DFT results

| Formula | Case | Theory | Remark | ΔE_rxn (to adsorbed products) [eV] |
|---|---|---|---|---|
| (2×1)-reconstructed Ge(100) carrying one Br on every dimer atom | etch step (*Ge)2(*GeBr)GeBr → the surface without it + GeBr2(g) (GeBr2 leaving, with its neighbour's Br), simulation cell with a 1.28 nm² cross-section parallel to the surface | r2SCAN+rVV10 | not checked against measurements; for the first to leave a perfect terrace | 2.95 |